We ran r²SCAN on Sr₂UCuAgS₅ (space group Cm) (remark: doubtful: it includes the strain energy of another functional's geometry) and found that its alloy formation enthalpy from the C2/m parent compounds Sr₂UCu₂S₅ and Sr₂UAg₂S₅ is 7.258 meV per atom.